DFT results

Ra2B5O9I (Pnn2, No. 34), iodine on the oxygen site (IO), Wyckoff position 4c at (0.06, 0.28, 0.42), growth conditions giving the defect its lowest formation energy / r2SCAN with HSE06 band edges / defect formation energy with EF halfway between the VBM and CBM: 2.68 eV
ZnSnP14 (Pnma, No. 62), nitrogen substituting for phosphorus (NP), Wyckoff position 8d at (0.14, 0.05, 0.12), chemical potential limit that minimizes the defect formation energy / r2SCAN with HSE06 band edges / defect formation energy with EF halfway between the VBM and CBM: 1.19 eV